Simulation summary

Task: estimate the HSE06 hybrid DFT result for an O vacancy near the interface of amorphous ZrO2 on amorphous Al2O3 (4.1 Å into the amorphous Al2O3 from interface 1, at a site bonded to 3 Al) (remark: one site in one model; shallow levels aren't counted; a nearby site is lower; a lower state of another sort isn't counted; includes a wider rearrangement of the stack; a lower structure may be missing).
Answer: most stable defect charge state with the Fermi energy at the amorphous ZrO2 valence-band edge 2 e and stable charge state at the CBM of amorphous ZrO2 0.00 e